PBE0-D3(BJ)//ωB97X-D3(BJ) gives the gas-phase dissociative electron attachment e⁻ + Co(tBu-dad) → Co⁻ + tBu-dad (tBu-dad: 1,4-di-tert-butyl-1,4-diazabutadiene) (remark: not checked against measurements; a ground state's spin is unsure) a thermochemical threshold energy at 0 K of 1.23 eV.
PBE0-D3(BJ)//ωB97X-D3(BJ) predicts that the electron-induced heterolysis Ga(NH2)2 → Ga(NH2)⁺ + NH2⁻ in the gas phase (remark: not checked against measurements) has a thermochemical threshold energy at 0 K of 9.54 eV.